## LiMgTiSbO6 (space group R3)
r2SCAN results
bulk modulus K: 165 GPa

## orthorhombic BiReO4 (space group Cmcm)
r2SCAN results
formation energy: -1.58 eV per atom

## trigonal NaLi2In4Rh5F30 (space group P-3)
r2SCAN results
average surface energy of the equilibrium crystal shape: 0.64 J/m2
surface area fraction of the dominant form on the equilibrium crystal shape: 49 %
flatness of the Wulff polyhedron: 1.84
elongation of the Wulff polyhedron: 1
energy of formation for a particle 5 nanometres in size: -2.299 eV per atom

## orthorhombic KMnO4 (space group Pnma)
r²SCAN+U results
shear modulus μ: 7 GPa
Young's modulus E: 19 GPa

## tetragonal Pt4Cu4Be8H (space group P4mm), NM calculation
r2SCAN results
density: 10.61 g/cc
cohesive energy of the solid: 4.55 eV per atom
Fermi-level density of states: 0.294 per eV per atom

## trigonal Sc6TaTe7I7 (space group P-3)
r²SCAN+D4 results
remark: the magnetic order is undecided
net magnetization: 0.00 Bohr magnetons per atom

## monoclinic Ca8Cd7As6Se6 (space group Pm)
DD-r²SCANH with spin-orbit coupling results
theoretical band gap Eg: 0.98 eV

## orthorhombic B3AsO6 (space group P212121)
r²SCAN+rVV10 results
density: 2.61 g/cc

## trigonal Zr2Ta3C3N (space group P3m1)
r2SCAN results
bulk modulus K: 270 GPa

## orthorhombic KB4CN3 (space group Cmcm)
r2SCAN results
V/N: 13.5 A^3/atom

## hexagonal Ti2Co3Si (space group P63/mmc)
r2SCAN results
remark: the magnetic order is undecided
net magnetization: 0.02 Bohr magnetons per atom

## Ti2AuC MAX phase
r2SCAN results
formation energy: -0.73 eV per atom

## trigonal NiW4S8 (space group P-3m1)
r2SCAN results
formation energy: -0.78 eV per atom

## orthorhombic Y2ScSiC (space group Cmcm)
r2SCAN results
density: 4.25 g/cc
formation energy ΔEcp relative to the most competing phases: 101 meV atom⁻¹
cohesive energy of the solid: 5.56 eV per atom
Fermi-level density of states: 0.35 per eV per atom

## full-Heusler LuCo2Sn
r2SCAN results
site magnetic moment (max.): 1.39 μ_B
magnetization: 0.00 T
Fermi-level spin polarization magnitude: 0.00 %
energy gain of the FM state over the most stable alternative spin configuration: -92 meV per magnetic atom

## SrNd2Ga2O7 (space group Cc)
r2SCAN results
formation energy ΔEcp relative to the most competing phases: 32 meV atom⁻¹

## hexagonal Hf2Ni3Pd3 (space group P63/mmc)
r2SCAN results
net magnetization: 0.00 Bohr magnetons per atom

## rhombohedral Ca3MoO6 (space group R-3c)
r2SCAN results
V/N: 13.5 A^3/atom

## tetragonal Sc5Pt26Bi10 (space group I4)
r2SCAN results
net magnetization: 0.00 Bohr magnetons per atom

## rhombohedral Dy7O9F3 (space group R3)
r2SCAN results
remark: 4f moments left out
net magnetization: 0.00 Bohr magnetons per atom

## monoclinic Na5SiP3 (space group P21/c)
r2SCAN results
net magnetization: 0.00 Bohr magnetons per atom

## trigonal Co2Pt5B2 (space group P-3m1)
LDA results
remark: the magnetic order is undecided
net magnetization: 0.00 Bohr magnetons per atom

## Ga2ThI6 (space group P21/c)
r²SCAN+rVV10 results
density: 5.17 g/cc
formation energy ΔEcp relative to the most competing phases: 36 meV atom⁻¹
cohesive energy of the solid: 3.23 eV per atom

## TaV2O6 (space group P42/mnm)
r²SCAN+U results
theoretical band gap Eg: 0.39 eV